Calculated properties

Hf4TlC2Bi3 in P-3m1, no. 164 by DFT (r2SCAN) => energy of formation -0.57 eV per atom
Fe3Si in P63/mmc, (0001) surface by RPBE => adsorption energy of C by RPBE 2.36 eV, adsorption energy of O by RPBE -0.06 eV, adsorption energy of C less that of O by RPBE 2.42 eV